Calculated properties

- NbFeGe (Amm2): r²SCAN elastic constant C11 232 GPa, elastic constant C12 149 GPa, elastic constant C13 132 GPa, elastic constant C22 273 GPa, elastic constant C23 110 GPa, elastic constant C33 271 GPa
- LaMg3Ir2 (C2/m): r²SCAN elastic constant C46 3.6 GPa
- C16H12CoN2O6 (P2_1/c): r2SCAN+rVV10 elastic constant C46 2.6 GPa
- LaGa3 (C2/m): r²SCAN elastic constant C44 63.4 GPa, elastic constant C55 52.1 GPa, elastic constant C66 46.9 GPa, elastic constant C15 23.6 GPa, elastic constant C25 -9.1 GPa, elastic constant C35 4.5 GPa
- Y2Zn2Al (Cmmm): r²SCAN elastic constant C44 45.5 GPa, elastic constant C55 54.0 GPa, elastic constant C66 55.8 GPa
- CsCdAsS3 (P2_1/c): r2SCAN+rVV10 elastic constant C46 -0.6 GPa
- C8H12FNO4S (P-1): r2SCAN+rVV10 elastic constant C44 8.3 GPa, elastic constant C55 7.6 GPa, elastic constant C66 4.1 GPa, elastic constant C14 0.8 GPa, elastic constant C15 -3.7 GPa, elastic constant C16 -1.5 GPa
- RbCu2I3 (Cmcm): r2SCAN+rVV10 elastic constant C11 28.0 GPa, elastic constant C12 11.3 GPa, elastic constant C13 20.0 GPa, elastic constant C22 18.0 GPa, elastic constant C23 15.0 GPa, elastic constant C33 34.8 GPa